Computed values

We ran r2SCAN on the Mössbauer hyperfine parameters of 237Np in NaCl-type NpN and found that its Np Mössbauer isomer shift with respect to NpAl2 is 3 mm/s.

When the 237Np Mössbauer spectrum of Rb2NpS2Cl2 (I4/mmm) is calculated with r²SCAN+rVV10, the Np Mössbauer isomer shift with respect to NpAl2 is -4 mm/s.